Computed values

BaZn₂Si (Cmcm, orthorhombic) was studied in HSE06, where its lowest Γ-point phonon frequency excluding acoustic modes (imaginary reported as negative) equals 45.61 cm^-1.
Within PBEsol+DMFT, LaCr₂SiGeC (P4mm, tetragonal) is found to have a calculated VBM–CBM gap of 0.00 eV.
Within PBEsol, LiAg₄ (Immm, orthorhombic) is found to have a B_0 of 90 GPa.
Ge6Si3C (R3m) (+2.4% biaxial strain in the (0001) plane, other dimensions held) was studied in vdW-DF, where its near-Fermi-level density of states (DOS, window half-width ≈ 0.2 eV) equals 0.062 states/eV per atom.
Within PBEsol, tetragonal U₃Si (+3.6% (100) biaxial strain, out-of-plane dimension fixed) is found to have a near-Fermi-level density of states (DOS, window half-width ≈ 0.2 eV) of 2.413 states/eV per atom, an E_strain of 53.17 meV atom⁻¹ and a mean in-plane stress σ_∥ (positive = tensile) of 11.59 GPa.
Na₂CdSnCl₆ (R3, rhombohedral) was studied in r2SCAN, where its lowest Γ-point phonon frequency excluding acoustic modes (imaginary reported as negative) equals 67.77 cm^-1.
In4AlP3Sb2 (I-4m2) was studied in MACE-MPA-0 (machine-learned potential), where its B_0 equals 58 GPa.
In the lab, unstrained InSe (hexagonal, P63/mmc) shows a density of 5.55 g/cm³. In the lab, unstrained InSe (β, P63/mmc) shows a = 4, c = 16.62 Å (exfoliated flakes, X-ray diffraction). β-InSe (P63/mmc) (+1% uniaxial strain along [0001]) was studied in r2SCAN+D3(BJ), where its unit cell dimension a equals 4.016 Å, its lattice parameter c equals 17.13 Å, its density ρ equals 5.379 g/cm³, its average distance from each atom to its closest neighbor equals 2.643 Å, its minimum distance from Se to its nearest neighbors equals 2.643 Å and its longest center-to-vertex distance in the Se coordination polyhedron equals 2.643 Å.
Within SevenNet-0 (machine-learned potential), Cs₂AuP (Cmcm, orthorhombic) (remark: doubtful: it relaxed to a cell whose proportions differ from the given one's by over 8%) is found to have an E_f of -0.50 eV per atom.
Within HSE06, LuZrSi₂ (Amm2, orthorhombic) (fixed YLuSi₂ cell) (remark: doubtful: differences from other cells or methods may come from unequal k-meshes, smearings or other settings) is found to have a near-Fermi-level density of states (DOS, window half-width ≈ 0.2 eV) of 0.369 states/eV per atom.
Within r2SCAN, Co₄Pd₃Ru (Immm, orthorhombic) is found to have a magnetic moment per atom of 1.36 Bohr magnetons per atom.
Within GLLB-SC, LiAg₂TaSe₄ (I-4, tetragonal) ([100] axis strained uniaxially by -1.5%) (remark: doubtful) is found to have a directional harmonic mean hole mass ⟨1/m_h*⟩⁻¹ of 0.964 m_0.
TiPdGe (P-6m2, hexagonal) was studied in LDA, where its near-Fermi-level density of states (DOS, window half-width ≈ 0.2 eV) equals 0.575 states/eV per atom.
Within r2SCAN, Mg₂Cd₃S₄Se (I-4m2, tetragonal) is found to have a C33 of 70.62 GPa, a C44 of 26.85 GPa, a polycrystalline Poisson's ratio ν (Hill average) of 0.361, a v_L (polycrystal) of 4.578 km s⁻¹, an isotropic aggregate V_S of 2.136 km s⁻¹ and a Debye temperature derived from elastic moduli of 244.9 K.
NiPd₃Au₃Al (C2/c, monoclinic) was studied in EAM (force field) (remark: doubtful: it relaxed to a cell whose proportions differ from the given one's by over 8%), where its average volume per atom equals 15.4 A^3/atom.
Y4SnGeSe2 (P2/m) was studied in LDA, where its E_f equals -1.42 eV per atom.